compound; case; theory; remark; result
InGaZnO4 (amorphous, low density, 5.53 g/cm³); "Ga atom (bonded to 4 O; 3.72 Å from the defect) at interstitial H (charge -1; as a hydroxyl; nearest metals Ga at 2.4 Å, Zn at 2.5 Å, Zn at 2.5 Å, Zn at 2.9 Å and Ga at 3.1 Å)"; r2SCAN; "not checked against measurements; a learned potential made the glass; it may ionize in a larger cell; metals trap two of the electrons, and in HSE06 such forms are almost never as stable as charge +1; includes a lasting rearrangement of the glass; without the cell's charged background, about 0.2 eV higher per unit of positive charge; with the core hole its sign may differ"; "Ga 1s binding energy shift without final-state effects, relative to the Ga average in the defect-free film -0.26 eV; Ga 1s binding energy shift without final-state effects, relative to the same atom in the absence of the defect -0.34 eV"
methyl-functionalized amorphous SiO2 (model of SiOCH) with 2.8 Si-CH3/nm² and 1.4 OH/nm²; "reaction [C5H9O2]* + Ru(EtCp)2 → EtCp* + [C5H9O2]Ru(EtCp) (Ru(EtCp)2 = bis(ethylcyclopentadienyl)ruthenium) at a full inhibitor layer of pivalic acid (bound by tBuCOOH + OH* → C5H9O2* + H2O; 0.7 per nm²), A = 1.45 nm², P = 10 Pa"; transition-state theory on rev-vdW-DF2//r2SCAN+rVV10; "not checked against measurements; a higher saddle may lie on the way; from a constrained structure, not a true saddle; one patch of a glass that a learned potential made; the slab may have a lower form; with estimated vibrations"; log10 of the forward rate constant from the adsorbed state (s⁻¹) at 250 °C -26.7